First-principles data

K8NaLi3As4 [Imm2] by GGA-PBEsol => m_e* 0.12 m_0